Computed values

PBEsol predicts that the (110) surface of WAl (P4/nmm) (11.5 Å film) has a work function of 4.72 eV.
PBEsol predicts that the (100) surface plane of GdCr₂Si₂ (I4/mmm, no. 139) (film 3.8 angstroms in thickness) has a work function of 4.09 eV.
HISS+SOC predicts that the (100) surface plane of Pd₂Al (Pnma, no. 62) (film 10.8 angstroms in thickness) has a work function of 4.27 eV.
PBEsol predicts that a (0001) film of Rh2Co (about 13 Å thick ({111} on the underlying cubic axes)) has a work function of 5.35 eV.
LDA gives a (010) thin film of Mg₂CuNiGe₂ (film thickness ca. 12 Å, Miller indices {001} in the underlying tetragonal lattice, Zn substitution at the outermost Mg positions) a work function of 4.45 eV.
r2SCAN predicts that the (100) surface of Zn4Ga5Al2 (C2/m) (10.4 Å film) has a work function of 4.17 eV.
LDA gives the (11-20) surface of SrAgCu (P-6m2) (11.2 Å film) a work function of 2.94 eV.
r2SCAN predicts that the (11-20) surface plane of Ba₂Pd₆GaAs (R-3m, no. 166) (film 9.9 angstroms in thickness) has a work function of 3.79 eV.
r2SCAN predicts that the (100) surface plane of VZnGa₂ (I-4m2, no. 119) (film 3.6 angstroms in thickness) (remark: doubtful: the cells may differ in a second way, such as a distortion that only some of them made, so their differences needn't come from the stated change) has a work function of 4.32 eV.
r2SCAN+D3(BJ) predicts that the (001) surface plane of Sc₆Ag₅Sn (Immm, no. 71) (film 21.7 angstroms in thickness) has a work function of 3.71 eV.
PBEsol predicts that the (10-11) surface plane of Co₂ZnSn₄ (R-3m, no. 166) (film 10.8 angstroms in thickness) has a work function of 4.39 eV.
SG4 predicts that the (100) surface of Au6Ag2Zn3 (C2/m) (13.9 Å film) has a work function of 4.59 eV.
SG4 gives a (101) film of Ag2Cu3 (about 8 Å thick, with Ir for the outermost Ag) a work function of 4.77 eV.
HSEsol predicts that a (110) thin film of MoIr (approximately 10 Å thick, {100} in cubic notation) has a work function of 4.71 eV.
HSE06 gives the (010) surface of Pd3Ge (Pnma) (3.9 Å film) a work function of 4.42 eV.
PBEsol predicts that the (001) surface plane of NbCoGe (Pnma, no. 62) (film 14.2 angstroms in thickness) has a work function of 4.14 eV.